Computed values

According to r2SCAN meta-GGA, the neutral Mn vacancy in CGaMnTi (No. 187) (32 atoms per supercell, pure elements as reference) has a formation energy of 2.5 eV. At the MS-B86bl level, neutral antisite Nb on the Te sublattice (site 1 of 2) in NbSe6Te2W3 (No. 156) (36 atoms per supercell, pure elements as reference) (remark: doubtful: it includes the strain energy of another functional's geometry) shows a formation energy of 2.8 eV. At the optB86b-vdW level, a neutral Cu interstitial in CrAs2 (Pnn2) (36-atom cell, As-rich) (remark: doubtful: it includes the strain energy of another functional's geometry) shows a formation energy of 1.5 eV. At the rMS-RPBEl level, neutral antisite W on the Mo sublattice in MoTa2W (No. 225) (32 atoms per supercell, pure elements as reference) (remark: doubtful: it includes the strain energy of another functional's geometry) shows a formation energy of 0.2 eV. At the DFT-LDA level, the neutral Sb self-interstitial in AlAs2Ga3Sb2 (No. 6) (32 atoms per supercell, pure elements as reference) (remark: doubtful: it includes the strain energy of another functional's geometry) shows a formation energy of 2.4 eV. At the r2SCAN+SOC level, neutral antisite Al on the La sublattice in Al4Au3GaLa2 (No. 115) (30 atoms per supercell, pure elements as reference) (remark: doubtful: it includes the strain energy of another functional's geometry) shows a formation energy of 3.9 eV. According to DFT (PBEsol), a neutral Ga vacancy (next to 3 As and 1 P) in Ga5P3As2 (Imm2) (50-atom cell, from the pure elements) (remark: doubtful) has a formation energy of 3.3 eV. At the r2SCAN+D3(BJ) level, the neutral Zn vacancy in K2Te2Zn (No. 15) (30 atoms per supercell, pure elements as reference) shows a formation energy of 2.8 eV. According to DFT (PBEsol), the neutral Pb vacancy (site 1 of 6) in Pb6Se4SnTe3 (No. 8) (42 atoms per supercell, pure elements as reference) has a formation energy of 1.9 eV. According to r2SCAN meta-GGA, neutral antisite In on the Sb sublattice (site 4 of 6) in GaIn2Sb3 (No. 156) (36 atoms per supercell, pure elements as reference) (remark: doubtful) has a formation energy of 1.4 eV. According to vdW-DF3-opt1, a neutral Ti-on-Ta antisite (next to 5 Si, 4 Ta and 6 Ti) in Ti5Ta5Si6 (Amm2) (32-atom cell, from the pure elements) (remark: doubtful: it includes the strain energy of another functional's geometry) has a formation energy of -0.3 eV. At the HSE06 hybrid DFT level, the neutral B self-interstitial in B2MnW2 (No. 127) (30 atoms per supercell, pure elements as reference) (remark: not the ground state; doubtful: it includes the strain energy of another functional's geometry) shows a formation energy of 3.4 eV. According to DFT (PBEsol), the neutral Ti vacancy (next to 6 N) in CN5Nb4Ti2 (No. 1) (36 atoms per supercell, pure elements as reference) has a formation energy of 2.5 eV. At the HSE06+D3(BJ) level, neutral antisite Te on the S sublattice (site 3 of 7) in S7Ta2TeW2 (No. 156) (36 atoms per supercell, pure elements as reference) (remark: doubtful: it includes the strain energy of another functional's geometry) shows a formation energy of 1.0 eV. At the r2SCAN meta-GGA level, neutral antisite Cu on the Ag sublattice (site 1 of 3) in AgCu2 (No. 8) (36-atom supercell, Cu-rich conditions) shows a formation energy of 0.4 eV. According to r2SCAN+rVV10, the neutral O vacancy (next to 1 Al and 1 Ti) in AlO9Sr3Ti2 (No. 164) (45 atoms per supercell, pure elements as reference) has a formation energy of 0.1 eV. At the SevenNet-0 (machine-learned potential) level, the neutral As vacancy (site 6 of 8) in AlAs4In3 (No. 160) (48 atoms per supercell, pure elements as reference) shows a formation energy of 1.4 eV. According to r2SCAN+rVV10, neutral antisite Pd on the Ti sublattice in MgPdTi (No. 129) (54 atoms per supercell, pure elements as reference) (remark: doubtful) has a formation energy of 0.5 eV. According to rVV10, the neutral W vacancy (site 1 of 3) in NbS3Se5W3 (No. 8) (24 atoms per supercell, pure elements as reference) (remark: doubtful: the cell, or its vacuum, may be too small for this result) has a formation energy of 4.3 eV. At the SevenNet-l3i5 (machine-learned potential) level, neutral antisite Zr on the Hf sublattice in HfZn3Zr2 (No. 123) (24 atoms per supercell, pure elements as reference) (remark: doubtful: it relaxed to a cell whose proportions differ from the given one's by over 8%) shows a formation energy of -0.1 eV. At the r2SCAN meta-GGA level, the neutral Te vacancy (site 1 of 6) in Hg2MgTe3 (No. 156) (48 atoms per supercell, pure elements as reference) shows a formation energy of 1.3 eV. According to r2SCAN meta-GGA, the neutral C self-interstitial in Al2C3Nb2Ti3 (No. 166) (40 atoms per supercell, pure elements as reference) has a formation energy of 1.2 eV. According to PET-OMat-S (machine-learned potential), a neutral Zn-on-Hg antisite (site 3 of 5) in Hg5ZnSeTe5 (P1) (36-atom cell, from the pure elements) has a formation energy of -0.6 eV. At the r2SCAN meta-GGA level, neutral antisite Sc on the Al sublattice in AlInN4ScY (No. 10) (32 atoms per supercell, pure elements as reference) shows a formation energy of -1.8 eV. According to HSE06 hybrid DFT, a neutral O interstitial in Ti7Co6 (R-3m) (52-atom cell, Co-rich) (remark: doubtful: it includes the strain energy of another functional's geometry) has a formation energy of -3.0 eV. According to rev-vdW-DF2, a neutral Pt-on-Ag antisite in PtAgCu6 (P4/mmm) (32-atom cell, from the pure elements) (remark: doubtful: it includes the strain energy of another functional's geometry) has a formation energy of -1.0 eV. At the MACE-MPA-0 (machine-learned potential) level, a neutral Sc vacancy (site 3 of 4) in Sc4HfTiO10 (Cm) (48-atom cell, from the pure elements) shows a formation energy of 12.1 eV. According to HSE06 hybrid DFT, a neutral Se vacancy in YScAsSe (R3m) (52-atom cell, from the pure elements) (remark: doubtful: it includes the strain energy of another functional's geometry) has a formation energy of 4.7 eV. At the SOGGA level, a neutral H interstitial in Cs2HfBrI5 (I4mm) (36-atom cell, from the pure elements) (remark: doubtful: it includes the strain energy of another functional's geometry) shows a formation energy of 1.9 eV. At the r2SCAN meta-GGA level, the neutral Al vacancy (8-fold site) in Al3NiPt4Y2 (No. 115) (30 atoms per supercell, pure elements as reference) shows a formation energy of 2.3 eV. According to DFT (PBEsol), neutral antisite Pd on the Te sublattice (5-fold site) in LaPd6Te2 (No. 8) (36 atoms per supercell, pure elements as reference) has a formation energy of 2.6 eV. At the rev-vdW-DF2 level, a neutral La-on-Al antisite in LaScAl2 (Fm-3m) (64-atom cell, from the pure elements) (remark: doubtful: it includes the strain energy of another functional's geometry) shows a formation energy of 1.5 eV.